Ca8Ti7GeO24 in I4/m, (211) surface / r²SCAN / surface energy 1.27 J/m2
(110)-oriented Ga₁₆BeMg₇Si₈As₃₂ surface in #121 / r²SCAN / surface energy 0.73 J/m2
(101̄3)-oriented Ag₂SrSe₂ surface in #164 / r²SCAN / surface energy 0.41 J/m2
(100)-oriented SrCsP surface in #62 / r²SCAN / surface energy 0.36 J/m2
(110)-oriented ScAg₁₆B₁₅Se₃₂ surface in #82 / r²SCAN / surface energy 0.18 J/m2
(001)-oriented Ir₂Si surface in #62 / GGA-PBEsol / surface energy 2.35 J/m2
(100)-oriented InRh₂Te surface in #14 / r²SCAN / surface energy 0.93 J/m2
(100)-oriented Al₃W₂Ge surface in #1 / r²SCAN / surface energy 1.94 J/m2
LaIr5 in P6/mmm, (20-21) surface / r²SCAN / surface energy 1.84 J/m2
(103)-oriented Fe₂ThGe₂ surface in #139, no spin / r²SCAN / surface energy 1.52 J/m2
(101̄)-oriented Lu₁₂Y₁₁AgO₄₈ surface in #8 / r²SCAN (remark: may be polar) / surface energy 1.12 J/m2
(111)-oriented AlCsO₂ surface in #227 / r²SCAN / surface energy 0.96 J/m2
(101̄1)-oriented InZr₂C MAX phase surface / r²SCAN / surface energy 1.89 J/m2
Ba16Cu32O31S in Imm2, (100) surface / r²SCAN (remark: may be polar) / surface energy 0.82 J/m2
(112̄0)-oriented LiNbO3-type SnZnO₃ surface in #161 / r2SCAN+rVV10 / surface energy 1.81 J/m2
(202̄1)-oriented AlTi₃C₂ surface in #194 / r2SCAN+rVV10 / surface energy 2.51 J/m2
(110)-oriented Ga₇Ag₁₆SbB₈S₃₂ surface in #82 / r²SCAN / surface energy 0.26 J/m2
MnCr2O4 in Fd-3m, (100) surface / r2SCAN+U (remark: may be polar) / surface energy 1.99 J/m2
Ti2Ni3Si in P63/mmc, (10-12) surface, no spin / GGA-PBEsol / surface energy 2.47 J/m2
(101)-oriented CdBe₄Pt₅ surface in #123 / LDA / surface energy 2.12 J/m2
(031)-oriented GaRh₅Ti₂ surface in #55 / r²SCAN / surface energy 2.41 J/m2
BeGeP2 in I-42d, (110) surface / r2SCAN+rVV10 / surface energy 1.28 J/m2
(010)-oriented AgSc₂S surface in #63 / r²SCAN / surface energy 0.78 J/m2
YbB4 in P4/mbm, (111) surface / r2SCAN+rVV10 / surface energy 2.33 J/m2
(101̄1)-oriented Ti₂CaN₃ surface in #164 / r²SCAN / surface energy 1.40 J/m2
(111)-oriented Sn₁₆Cd₇Be₈SrP₃₂ surface in #81 / r²SCAN (remark: may be polar) / surface energy 0.79 J/m2
(112̄3)-oriented Pd₁₅P₂ surface in #148 / r²SCAN / surface energy 1.53 J/m2
(203)-oriented SnZnCu₂Te₃Se surface in #1 / r2SCAN+rVV10 / surface energy 0.54 J/m2
(101̄2)-oriented ZrMgN₂ surface in #156 / r²SCAN / surface energy 1.54 J/m2
(101)-oriented Ti₂Ge surface in #140 / r²SCAN / surface energy 1.95 J/m2
Ti6Ge5 in Ibam, (101) surface / LDA / surface energy 1.99 J/m2
(201̄)-oriented AlTa₁₈Ge₁₁ surface in #5 / r²SCAN / surface energy 1.76 J/m2